Calculated properties

According to r2SCAN+rVV10, (1-ethyl-1,4-cyclohexadiene)(ethylbenzene)ruthenium adsorbed on 4H-SiC(0001), with one H on each top Si atom (0.98 nm² cell) (remark: crowded by its periodic images; on the hexagonally stacked one of this polytype's two terraces) has a μ_cell(after adsorption) − μ_cell(before adsorption), positive for the positive end outward of 0.05 e Å, a ZPE correction to the adsorption energy of 0.00 eV and a ΔS_ads (harmonic, 250 °C, 1 bar) of -190 J/(mol K).
At the transition-state theory on rev-vdW-DF2//r2SCAN+rVV10 level, the reaction Mo(CO)6 → Mo(CO)5* + CO on NH2- and H-passivated Si(100)-(2×1) with one of each on every dimer and the NH2 groups lined up on a single side of the row (surface cell area 1.18 nm², p = 10 Pa) (remark: this method missed its lab check on sticking probabilities) shows a common logarithm of the net per-site reaction rate in s⁻¹ at 150 °C, competition from other reactions ignored of -11.6, a common logarithm of the net per-site reaction rate in s⁻¹ at 250 °C, competition from other reactions ignored of -9.4, a common logarithm of the net per-site reaction rate in s⁻¹ at 350 °C, competition from other reactions ignored of -7.9 and a common logarithm of the net per-site reaction rate in s⁻¹ at 450 °C, competition from other reactions ignored of -6.8.
At the transition-state theory on r2SCAN+rVV10 level, the reaction C8H11O3Si* + H2 → C8H12O3Si + H* at a full inhibitor layer of trimethoxy(phenyl)silane (bound by SiPh(OMe)3 + H* → SiC8H11O2* + CH4O; 1.8 per nm²) on a-Al2O3 slab with 7.2 surface OH per nm² (surface cell area 1.11 nm², p = 10 Pa) (remark: this method missed its lab check on layers' densities and losses; one patch of a glass that a learned potential made; other bonds change too; the slab has a lower form; with estimated vibrations) shows an E_a,des of the gaseous product at 250 °C (Arrhenius) of 1.66 eV, a log10 of the frequency factor for desorption of the gaseous product in s⁻¹ at 250 °C of 21.2 and a log10 of the rate coefficient for desorption of the gaseous product in s⁻¹ at 250 °C of 5.2.
According to optB88-vdW//r2SCAN+rVV10, the reaction O-H* + Ru(C6H6)(chd) → O-Ru(chd)(C6H6·H)* (Ru(C6H6)(chd) = (benzene)(1,3-cyclohexadiene)ruthenium) on β-Si3N4(0001) with 6.0 × 10¹⁴ cm⁻² OH and 6.0 × 10¹⁴ cm⁻² NH (1.50 nm² supercell) (remark: r2SCAN+rVV10 missed its lab check on barriers; a lower path may exist; the slab has a lower form) has an activation barrier relative to the adsorbed state of 1.41 eV and a TS energy relative to separated reactants of 0.55 eV.
According to r2SCAN+rVV10, the reaction O-H* + HfCl4 → O-HfCl3* + HCl at a full inhibitor layer of butyl(dimethylamino)dimethylsilane (bound by SiMe2(nBu)(NMe2) + H* → SiC6H15* + C2H7N; 2.5 per nm²) on a-HfO2 slab with 6.7 surface OH per nm² (1.19 nm² supercell) (remark: not checked against measurements; one patch of a glass that a learned potential made; other bonds change too) has an adsorbed-product state energy with respect to the isolated reactants of 0.31 eV.
According to transition-state theory on r2SCAN+rVV10, the reaction RuO4 → RuO4* (between the inhibitors) at a full inhibitor layer of butyltrihydroxysilane (bound by Si(nBu)(OH)3 → SiC4H11O3* + ½ H2; 5.4 per nm²), less one molecule per cell, on Cu (111), bare (surface cell area 1.48 nm², p = 10 Pa) (remark: not checked against measurements; from a constrained structure, not a true saddle; the inhibitors move aside, over an unknown barrier; the reference layer relaxed to a lower form; the top may be a constrained point on the way into the layer; with estimated vibrations) has a common logarithm of the net per-site reaction rate in s⁻¹ at 150 °C, competition from other reactions ignored of 4.3, a common logarithm of the net per-site reaction rate in s⁻¹ at 250 °C, competition from other reactions ignored of 4.2 and a common logarithm of the net per-site reaction rate in s⁻¹ at 350 °C, competition from other reactions ignored of 4.2.
At the transition-state theory on optB88-vdW//r2SCAN+rVV10 level, the reaction MoO2Cl2 → MoO2Cl* + Cl* at a full inhibitor layer of (dimethylamino)trimethylsilane (bound by SiMe3(NMe2) → SiC3H9* + C2H6N*; 1.1 per nm²), less one molecule per cell, on Ru(0001), with a quarter layer of O in hcp hollows (2×2) (1.76 nm² cell, gas at 10 Pa) (remark: not checked against measurements; an upper limit; with estimated vibrations) shows a base-10 logarithm of the reactive sticking coefficient, 400 °C of 0.0.
At the rev-vdW-DF2//r2SCAN+rVV10 level, Mo(CO)6 adsorbed on a full inhibitor layer of trimethoxy(phenyl)silane (bound by SiPh(OMe)3 → SiC8H11O2* + CH3O*; 1.1 per nm²), less one molecule per cell, on clean TiN(100) (1.78 nm² supercell) (remark: not checked against measurements; its electronic state is in doubt) shows an adsorption energy of the intact molecule, negative when bound of -1.44 eV.
According to transition-state theory on HSE06-D3(BJ)//r2SCAN+rVV10, the reaction Mo(C6H6)(C6H6·H)* + H2 → Mo(C6H6·H)(H2)* + C6H6 (with the co-reactant's H-H bond parted) on methylated amorphous SiO2 (a model of SiOCH), with 2.8 Si-CH3 and 1.4 OH per nm², carrying the product of O-H* + Mo(C6H6)2 → O-Mo(C6H6)(C6H6·H)* (surface cell area 1.45 nm², p = 10 Pa) (remark: not checked against measurements; a lower path may exist; one patch of a glass that a learned potential made; the slab may have a lower form) has an Arrhenius activation energy of the surface reaction starting from the adsorbed state at 250 °C of 0.84 eV, a log10(k/s⁻¹) from the adsorbed state at 250 °C of 3.1 and a base-10 logarithm of the reactive sticking coefficient, 250 °C of -9.5.
According to transition-state theory on rev-vdW-DF2//r2SCAN+rVV10, HfCl4 adsorbed on a full inhibitor layer of aniline (bound by aniline → C6H6N* + ½ H2; 2.7 per nm²) on bare W(110) (1.48 nm² cell, gas at 10 Pa) (remark: not checked against measurements; with estimated vibrations) has a log₁₀ of the equilibrium fractional surface coverage of the undissociated molecule at 250 °C, reactions excluded of -9.3.
At the HSE06-D3(BJ)//r2SCAN+rVV10 level, the reaction O-H* + Ru(EtCp)2 → O-Ru(EtCp)* + EtCpH (Ru(EtCp)2 = bis(ethylcyclopentadienyl)ruthenium) at a full inhibitor layer of 3-hexyne (bound by hexyne + H* → C6H11*; 2.8 per nm²), less one molecule per cell, on native oxide of Co metal (wurtzite CoO(0001) model, 5.7 bridging OH groups per nm²) (1.40 nm² supercell) (remark: not checked against measurements) shows a TS energy relative to separated reactants of 2.37 eV, an activation barrier relative to the adsorbed state of 3.29 eV, an E_TS(inhibited) − E_TS(uninhibited), each at its best site of 1.19 eV, an adsorbed-product state energy with respect to the isolated reactants of 1.44 eV and a ΔE_rxn (separated reactants → separated products) of 1.86 eV.
At the transition-state theory on r2SCAN+rVV10 level, the reaction Mo(cht)(CO)3 → Mo(cht)(CO)2* + CO* (Mo(cht)(CO)3 = tricarbonyl(cycloheptatriene)molybdenum) at a full inhibitor layer of acetic acid (bound by AcOH → C2H3O* + O* + ½ H2; 3.9 per nm²), less one molecule per cell, on Mo (110), bare (surface cell area 1.54 nm², p = 10 Pa) (remark: not checked against measurements; a higher saddle may lie on the way; the product can fall back, so it assumes a further step that takes 1 s; with estimated vibrations) shows a common logarithm of the net per-site reaction rate in s⁻¹ at 150 °C, competition from other reactions ignored of 1.2, a common logarithm of the net per-site reaction rate in s⁻¹ at 250 °C, competition from other reactions ignored of 1.1 and a common logarithm of the net per-site reaction rate in s⁻¹ at 350 °C, competition from other reactions ignored of -0.1.
At the transition-state theory on r2SCAN+rVV10 level, the reaction [C2H5O]* + MoO2Cl2 → Cl* + [C2H5O]MoO2Cl at a full inhibitor layer of ethanol (bound by EtOH + OH* → C2H5O* + H2O; 3.4 per nm²), less one molecule per cell, on amorphous MoO3 with 4.1 OH per nm² (a model of molybdenum's native oxide) (1.46 nm² cell, gas at 10 Pa) (remark: not checked against measurements; in the adsorbed product the ligand only bridges to the surface; one patch of a glass that a learned potential made; with estimated vibrations) shows an E_a,des of the gaseous product at 400 °C (Arrhenius) of 1.03 eV, a log10 of the frequency factor for desorption of the gaseous product in s⁻¹ at 400 °C of 19.3 and a log10 of the rate coefficient for desorption of the gaseous product in s⁻¹ at 400 °C of 11.6.
At the transition-state theory on optB88-vdW//r2SCAN+rVV10 level, the reaction Hf(NMe2)4 → Hf(NMe2)3* + NMe2* (Hf(NMe2)4 = tetrakis(dimethylamido)hafnium) at a full inhibitor layer of aniline (bound by aniline → C6H6N* + ½ H2; 3.0 per nm²) on Rh (111), bare (surface cell area 0.99 nm², p = 10 Pa) (remark: not checked against measurements; an unconfirmed saddle; its electronic state is in doubt; r2SCAN+rVV10's magnetism here may be an artefact; the inhibitors move aside, over an unknown barrier; with estimated vibrations) shows a log10(k/s⁻¹) from the adsorbed state at 250 °C of -6.0.
According to transition-state theory on r2SCAN+rVV10, MoCl5 adsorbed on a full inhibitor layer of (dimethylamino)trimethylsilane (bound by SiMe3(NMe2) → SiC5H14N* + ½ H2; 1.9 per nm²), less one molecule per cell, on bare Ir(111) (1.59 nm² cell, gas at 10 Pa) (remark: not checked against measurements; with estimated vibrations) has a log₁₀ of the equilibrium fractional surface coverage of the undissociated molecule at 400 °C, reactions excluded of 0.0.
According to rev-vdW-DF2//r2SCAN+rVV10, H2O adsorbed on a full inhibitor layer of trimethoxy(propyl)silane (bound by Si(nPr)(OMe)3 → SiC6H15O3* + ½ H2; 1.8 per nm²) on bare Pt(111) (1.67 nm² cell) (remark: r2SCAN+rVV10 missed its lab check on layers' densities and losses) has an adsorption energy of the intact molecule, negative when bound of -0.47 eV.